First-principles data

* oxygen interstitial (O_i) in the vicinity of the SiO2–4H-SiC(1-100) interface, 0.1 Å inside a-SiO2 from interface 2, Si coordination number 3 (q = +2) and 2 (q = -2): TASK (remark: one site in one model; includes a wider rearrangement of the stack; the defect moves or rebonds away from this site; its depth differs with its charge; the same calculation in HSE06 missed its lab check) transition level above valence band of 4H-SiC (+2/+1) 0.25 eV